Simulation summary

1. GaAlAsSb (R3m), at 2 GPa: PET-MAD-S 1.6 (machine-learned potential) lowest optical phonon at the zone centre (negative if imaginary) 57.30 cm⁻¹
2. WTiS$_3$Se (No. 156), at p = 3 GPa: rev-vdW-DF2 density of states within about 0.2 eV of the Fermi level 0.284 states/eV per atom
3. AgCuAl$_3$ (No. 156), under biaxial strain of -1.6% in the (0001) plane: PBEsol theoretical band gap 0.00 eV
4. ordered In$_{0.8}$Ga$_{0.2}$P (No. 44), ε_[001] = -1.5%, uniaxial: PBE volume 25.3 Å³/atom
5. Ge5Si2C3 (Cm), at 12 GPa: r2SCAN volume 12.9 Å³/atom
6. In2Ge2O7 (Fd-3m), at 4 GPa: r²SCAN+D3(BJ) (remark: doubtful) hole mass (harmonic mean over directions) 1.859 m_e
7. CrTaS$_2$Se$_2$ (No. 156), under biaxial strain of +0.75% in the (0001) plane: rev-vdW-DF2 volume 19.2 Å³/atom
8. Hf$_2$Zr$_3$NbN$_6$ (No. 156), +3.6% shear, axes [1-100] and [0001]: revPBE density of states within about 0.4 eV of the Fermi level 0.281 states/eV per atom
9. ScGe$_2$SbTe$_5$ (No. 156), ε_[1-100] = +1%, uniaxial: LDA (VWN) theoretical band gap 0.38 eV
10. HfNbV$_2$O$_8$ (No. 3), treated as non-magnetic: PBE (remark: doubtful) density of states within about 0.4 eV of the Fermi level 0.784 states/eV per atom
11. Ta3S4 (C2/m), +2% uniaxial strain along [100], other dimensions held: r2SCAN density of states within about 0.2 eV of the Fermi level 0.394 states/eV per atom
12. Si$_5$Ge$_7$ (No. 8), at p = 2 GPa: Tersoff (force field) volume 21.0 Å³/atom
13. In$_2$NP (No. 156): optB88-vdW volume 21.3 Å³/atom
14. InAlO3 (R32), -2.25% biaxial strain in the (11-20) plane: PBE+D3(BJ) electron effective mass 0.26 m_e
15. Al$_3$BP$_4$ (No. 215): r²SCAN+D4 lowest optical phonon at the zone centre (negative if imaginary) 166.6 cm⁻¹, mean electronic relative permittivity 8.329
16. TiCoNi$_2$Al$_4$ (No. 6): revPBE density of states within about 0.2 eV of the Fermi level 0.572 states/eV per atom